According to PBEsol+SOC, MoO2 (Fm-3m) has a magnetic moment of 0.67 μB per atom. At the r²SCAN+rVV10 level, Mn2AlB2 MAB phase (Cmmm) (+2% uniaxial strain along [100]) shows a magnetic moment of 0.18 μB per atom. At the HISS level, CoCrGe (P63/mmc, no. 194) (remark: doubtful: it relaxed to a cell whose proportions differ from the given one's by over 8%) shows a magnetic moment of 1.62 μB per atom. At the rVV10 level, B2 MnPd (sheared by +1.8% between the [110] and [001] axes) (remark: not the ground state) shows a magnetic moment of 2.19 μB per atom. At the PBEsol level, F6NiSn (R-3, no. 148) (uniaxial [0001] strain of -3%) shows a magnetic moment of 0.25 μB per atom. At the AM05 level, Co2GaY3 (P4/mmm, no. 123) (-0.75% (001) biaxial strain) (remark: doubtful) shows a magnetic moment of 0.15 μB per atom. According to WC, HfO7Si2V (C2, no. 5) (at p = 4.5 GPa) has a magnetic moment of 0.27 μB per atom. According to LDA, ErRbTe2 (R-3m, no. 166) has a magnetic moment of 0.70 μB per atom. At the LDA level, Co4NiTi (F-43m, no. 216) shows a magnetic moment of 0.82 μB per atom. According to BLYP, Zr2TiPd2In3 (Amm2) has a magnetic moment of 0.05 μB per atom. According to HSE06, MnPd3 (R-3m, no. 166) has a magnetic moment of 1.28 μB per atom. At the HSE06 level, BaMnSO (P21/m) (+2% biaxial strain in the (010) plane, other dimensions held) shows a magnetic moment of 0.00 μB per atom. According to r²SCAN+SOC, CrCoNi2 (P4/mmm) has a magnetic moment of 0.98 μB per atom. According to HSE06, CrIr3 (Pm-3m, no. 221) (remark: doubtful) has a magnetic moment of 0.37 μB per atom. According to PBEsol, Mn2Au3Cu (P4/mmm) has a magnetic moment of 0.00 μB per atom. According to HSE06, BrCl5MnTl2 (I4mm, no. 107) (keeping the Cs2MnCl5Br lattice) has a magnetic moment of 0.33 μB per atom.